Calculated properties

rosiaite-type strontium metaantimonate; r2SCAN; κ_L along the highest-κ direction at room temperature (r2SCAN, BTE) 13.03 W m⁻¹ K⁻¹
Ba₂YInSe₅ [Cmc2₁, #36]; r2SCAN; κ_L along the highest-κ direction at room temperature (r2SCAN, BTE) 2.60 W m⁻¹ K⁻¹